Crystal	Symmetry	Method	Result
Y2Pd5Ga5	Pmmm	DFT-r2SCAN	Re εr at 633 nm wavelength -5.2; imaginary permittivity ε″ at 633 nm 9.0
orthorhombic CoNi₂Zn₃	Cmmm, #65	DFT-r2SCAN	elastic constant C11 240 GPa; elastic constant C12 99.0 GPa; elastic constant C13 143 GPa; elastic constant C22 243 GPa; elastic constant C23 144 GPa; elastic constant C33 172 GPa
tetragonal Sr₂ZnReO₆	I4/m, #87	DFT-r2SCAN	maximum ρλ over the transport axes 91.0 ×10⁻¹⁶ Ω m²; charge-current spin polarization Pj 100 %
tetragonal La₂RhCuAs₂O₂	P-4m2, #115	DFT-r2SCAN	color coordinate L* 61; color coordinate a* -4; CIE b* -1; C*ab 4
monoclinic C₁₄H₁₀F₂N₂O₂	P2₁/c, #14	r²SCAN+rVV10	size of the N NMR quadrupolar coupling CQ 4.57 MHz; highest zero-field quadrupole resonance frequency of the N nuclei 4.46 MHz; EFG Vzz (F) 27.4 ×10²¹ V/m²; EFG asymmetry (F) 0.17
tetragonal TiVCu₄Al₂	P4/mmm, #123	DFT-r2SCAN	Ti 3d contribution to N(EF) in states per eV per Ti atom 1.03; V 3d contribution to N(EF) in states per eV per V atom 1.37; Cu 3d contribution to N(EF) in states per eV per Cu atom 0.082; Al 3p contribution to N(EF) in states per eV per Al atom 0.14
orthorhombic NbMo₁₄Al	Cmmm, #65	DFT-r2SCAN	ratio of absorption cross-section to particle volume for a small sphere suspended in water at wavelengths of 400 to 700 nm 9.3 μm²/μm³; ratio of absorption cross-section to particle volume for a small sphere suspended in water at wavelengths of 700 to 1350 nm 3.5 μm²/μm³
tetragonal CuAu₂InTe₄	I-42m, #121	r²SCAN+rVV10	volume per atom 30 Å^3/atom